{"formula": "Ti5Ge4(101) surface", "sg": "Pnma", "xc": "DFT-r2SCAN", "workfunction [eV]": 4.20}